Zn at the (210)[001] Σ5 STGB of bcc Mo, GB solute coverage = 1.13 atoms nm⁻² by DFT-r2SCAN (remark: this method missed its lab check) -> most negative segregation energy among the sites, from the most stable site in bulk Mo (negative = attractive) -0.63 eV